Within HISS, interstitial Cl in amorphous In-Ga oxide (In:Ga = 3:1) (at a site where it rests at charge -1 as a chloride ion, with Cl bonded to In at 2.63 Å, In at 2.63 Å, In at 2.75 Å, In at 2.85 Å, Fermi level at the conduction band minimum, against ½Cl2) (remark: a learned potential made the glass; not checked against measurements; one site in one model; includes a lasting rearrangement of the glass) is found to have a formation energy in charge state -1 of -0.51 eV.
a near-interface O vacancy in SiO2/4H-SiC(1-100) (1.3 Å into the amorphous SiO2 from interface 1, at a site bonded to 2 Si, Fermi level at the VBM of 4H-SiC, against O2 molecules) was studied in HISS (remark: one site in one model; not checked against measurements), where its defect formation energy in charge state 0 equals 5.22 eV.
Within HSE06, the W_Si point defect near the Si4O5N2/Si(001) interface (1.4 Å into the amorphous Si4O5N2 from interface 2, at a site bonded to 1 N + 3 O, Fermi level at the VBM of Si, against bcc W and Si) (remark: one site in one model; includes a wider rearrangement of the stack; its rebonding leaves an atom further out short of a bond; a hybrid's energy for a metal is a doubtful reference; not checked against measurements) is found to have a defect formation energy in charge state -1 of 6.02 eV and a defect formation energy in charge state -2 of 7.57 eV.
interstitial H near the interface of amorphous HfO2 on monolayer WS2 (4.3 Å into the amorphous HfO2 from interface 1, bonded to 1 Hf + 1 O at charge +1, bonded to 2 Hf at charge -1, Fermi level at the VBM of monolayer WS2, against H2 molecules) was studied in HSE06+D3(BJ) (remark: one site in one model; not checked against measurements), where its defect formation energy in charge state +1 equals -1.81 eV and its defect formation energy in charge state 0 equals 2.56 eV.
Within HISS, Sn_Ga point defect close to the interface of amorphous Al2O3 on amorphous InGaZnO4 (0.4 Å into the amorphous InGaZnO4 from interface 2, at a site bonded to 5 O, Fermi level at the VBM of amorphous InGaZnO4, against grey Sn and α-Ga) (remark: one site in one model; a hybrid's energy for a metal is a doubtful reference; not checked against measurements) is found to have a defect formation energy in charge state +1 of -2.24 eV.
Co/Si-terminated CoSi2(110) with adsorbed CH3CH(CH3)NC(CH2)NCH(CH3)CH3 was studied in r²SCAN+rVV10//rev-vdW-DF2 (remark: the same calculation in rev-vdW-DF2 missed its lab check), where its E_f [CH4(g)/NH3(g)/H2(g) reference] equals 6.37 eV.
Within RPBE//rev-vdW-DF2, adsorbed CH3O on Ir(211) (cyclopentadienyl precoverage 1.6 nm⁻²) (1.82 nm² cell) (remark: the same calculation in rev-vdW-DF2 missed its lab check on clean surfaces) is found to have an E_f [CH4(g)/H2O(g)/H2(g) reference] of 1.15 eV.
WCl adsorbed on the I-precovered (4.8 nm⁻²), Si-terminated (112) surface of tetragonal WSi2 (1.24 nm² cell) was studied in RPBE//rev-vdW-DF2 (remark: the same calculation in rev-vdW-DF2 missed its lab check on clean surfaces), where its formation energy relative to W(s), HCl(g) and H2(g) equals 0.35 eV and its E_ads − E_ads(clean surface), positive if weaker equals 1.32 eV.
Within HSE06, Cl interstitial in low-density amorphous InGaZnO4 (4.75 g/cm³) (at a site where it rests at charge -1 as a chloride ion, with Cl bonded to Zn at 2.42 Å, In at 2.66 Å, Fermi level at the conduction band minimum, against ½Cl2) (remark: a learned potential made the glass; not checked against measurements; one site in one model; includes a lasting rearrangement of the glass) is found to have a formation energy in charge state -1 of -1.74 eV.
interstitial F near the interface of amorphous HfO2 on amorphous InGaZn4O7 (3.3 Å into the amorphous InGaZn4O7 from interface 1, bonded to 1 In + 1 Zn at charge -1, Fermi level at the VBM of amorphous InGaZn4O7, against F2 molecules) was studied in HISS (remark: one site in one model; includes a wider rearrangement of the stack; not converged with the cell's size; not checked against measurements), where its defect formation energy in charge state -1 equals 0.11 eV.
interstitial H near the interface of HfO2 on In-terminated InAs(001) (1.3 Å into the InAs from interface 1, the upper cation-terminated (001) face of InAs against HfO2, bonded to 1 O at charge +1, bonded to 1 O at charge -1, Fermi level at the VBM of InAs, against H2 molecules) was studied in HSE06 (remark: one site in one model; not checked against measurements), where its defect formation energy in charge state 0 equals 1.27 eV.
the CHCC/Rh(100) adsorption system was studied in RPBE//rev-vdW-DF2 (remark: the same calculation in rev-vdW-DF2 missed its lab check), where its formation energy relative to CH4(g) and H2(g) equals 4.89 eV.
Within optB88-vdW//rev-vdW-DF2, H adsorbed on the Al/Ni-terminated (110) surface of NiAl with 7.5 preadsorbed I atoms per nm² (0.94 nm² cell) (remark: the same calculation in rev-vdW-DF2 missed its lab check on clean surfaces) is found to have a formation energy relative to H2(g) of 0.04 eV and an E_ads − E_ads(clean surface), positive if weaker of 0.29 eV.
interstitial oxygen in amorphous gallium zinc oxide (Ga:Zn = 1:1) (at a site where it rests at charge 0 as a peroxide ion, with O bonded to Ga at 1.92 Å, Ga at 1.93 Å, and O bonded to Zn at 2.04 Å, Zn at 2.13 Å, Fermi level at the conduction band minimum, against ½O2) was studied in HSE06 (remark: a learned potential made the glass; not checked against measurements, and a related check on crystals missed; one site in one model; may include the glass's own relaxation; includes a lasting rearrangement of the glass), where its formation energy in charge state -2 equals -1.86 eV.
AlH(N(CH3)2) adsorbed on Al/Cu-terminated θ-CuAl2(101) was studied in optB88-vdW//rev-vdW-DF2 (remark: the same calculation in rev-vdW-DF2 missed its lab check), where its formation energy referenced to solid Al and gas-phase CH4, NH3 and H2 equals 0.46 eV.
a-In-Ga-Zn-O (In:Ga:Zn = 2:1:2) containing an O_i defect (at a site where it rests at charge 0 as a peroxide ion, with O bonded to Ga at 2.12 Å, In at 2.23 Å, and O bonded to Ga at 1.94 Å, Zn at 1.97 Å, Fermi level at the conduction band minimum, against ½O2) was studied in HSE06 (remark: a learned potential made the glass; not checked against measurements, and a related check on crystals missed; a single hole may be bound too weakly; one site in one model; includes a lasting rearrangement of the glass), where its formation energy in charge state -1 equals 0.51 eV.